Calculated properties

WNbS2Se2 [P-6m2] was studied in PBEsol+DMFT, where its largest screened d-shell local moment in the paramagnetic phase equals 0.245 Bohr magnetons, its maximum instantaneous local moment of a d shell equals 1.707 Bohr magnetons and its quasi-particle mass in units of the bare band mass equals 1.132.
Within PBEsol+DMFT, In2CoNiSb2 [R3m] (+0.5% biaxial strain in the (10-10) plane) is found to have a largest screened d-shell local moment in the paramagnetic phase of 0.121 Bohr magnetons, a maximum instantaneous local moment of a d shell of 1.355 Bohr magnetons and a quasi-particle mass in units of the bare band mass of 1.240.
In2MnZnF6 [Fm-3m] (ε_biax = +1% in the (110) plane) was studied in PBEsol+DMFT, where its largest screened d-shell local moment in the paramagnetic phase equals 4.914 Bohr magnetons and its maximum instantaneous local moment of a d shell equals 4.923 Bohr magnetons.
Au5Pd [R32] was studied in PBEsol+DMFT, where its largest screened d-shell local moment in the paramagnetic phase equals 0.018 Bohr magnetons, its maximum instantaneous local moment of a d shell equals 0.616 Bohr magnetons and its quasi-particle mass in units of the bare band mass equals 1.009.
NbAs [I41md] was studied in PBEsol+DMFT, where its largest screened d-shell local moment in the paramagnetic phase equals 0.051 Bohr magnetons, its maximum instantaneous local moment of a d shell equals 1.731 Bohr magnetons and its quasi-particle mass in units of the bare band mass equals 1.093.
Within PBEsol+DMFT, MoO2I2 [C2/c] (6 GPa) is found to have a largest screened d-shell local moment in the paramagnetic phase of 0.065 Bohr magnetons, a maximum instantaneous local moment of a d shell of 1.636 Bohr magnetons and a quasi-particle mass in units of the bare band mass of 1.038.
Within PBEsol+DMFT, Rh2AgIn3 [P4/mmm] is found to have a largest screened d-shell local moment in the paramagnetic phase of 0.066 Bohr magnetons, a maximum instantaneous local moment of a d shell of 1.127 Bohr magnetons and a quasi-particle mass in units of the bare band mass of 1.091.
CaNiC [P42/mmc] (on the lattice of CaNiN) was studied in PBEsol+DMFT, where its largest screened d-shell local moment in the paramagnetic phase equals 0.000 Bohr magnetons, its maximum instantaneous local moment of a d shell equals 0.923 Bohr magnetons and its quasi-particle mass in units of the bare band mass equals 1.065.
Within PBEsol+DMFT, Ti2Ga [P-62m] is found to have a largest screened d-shell local moment in the paramagnetic phase of 0.172 Bohr magnetons, a maximum instantaneous local moment of a d shell of 1.669 Bohr magnetons and a quasi-particle mass in units of the bare band mass of 1.218.
Rh2Co3Ni [C2/m] was studied in PBEsol+DMFT, where its largest screened d-shell local moment in the paramagnetic phase equals 0.991 Bohr magnetons, its maximum instantaneous local moment of a d shell equals 1.712 Bohr magnetons and its quasi-particle mass in units of the bare band mass equals 2.233.
Within PBEsol+DMFT, VS2 [R-3m] is found to have a largest screened d-shell local moment in the paramagnetic phase of 0.451 Bohr magnetons, a maximum instantaneous local moment of a d shell of 1.833 Bohr magnetons and a quasi-particle mass in units of the bare band mass of 1.448.
ilmenite-type LiNbO3 [R-3] was studied in PBEsol+DMFT, where its largest screened d-shell local moment in the paramagnetic phase equals 0.010 Bohr magnetons and its maximum instantaneous local moment of a d shell equals 1.366 Bohr magnetons.
Within PBEsol+DMFT, Pd3S2 [R32] is found to have a largest screened d-shell local moment in the paramagnetic phase of 0.038 Bohr magnetons, a maximum instantaneous local moment of a d shell of 0.861 Bohr magnetons and a quasi-particle mass in units of the bare band mass of 1.098.
Within PBEsol+DMFT, Ta2VC2Si [I4mm] is found to have a largest screened d-shell local moment in the paramagnetic phase of 0.145 Bohr magnetons, a maximum instantaneous local moment of a d shell of 1.737 Bohr magnetons and a quasi-particle mass in units of the bare band mass of 1.077.
Within PBEsol+DMFT, FeSi2 [P4/mmm] is found to have a largest screened d-shell local moment in the paramagnetic phase of 0.186 Bohr magnetons, a maximum instantaneous local moment of a d shell of 1.571 Bohr magnetons and a quasi-particle mass in units of the bare band mass of 1.359.
CoNi5 [P4/mmm] (uniaxial strain ε = -1.6% along [110]) was studied in PBEsol+DMFT, where its largest screened d-shell local moment in the paramagnetic phase equals 1.148 Bohr magnetons, its maximum instantaneous local moment of a d shell equals 1.719 Bohr magnetons and its quasi-particle mass in units of the bare band mass equals 2.411.